Calculated properties

## A-site-ordered perovskite CaCu3Fe4O12 [No. 204]
r²SCAN results
average volume per atom: 9.5 A^3/atom